DFT results

Task: estimate the HSE result for Se2S (space group C2, #5).
Answer: theoretical minimum direct band gap 2.25 eV and bandgap calculated with spin–orbit coupling (SOC) 2.03 eV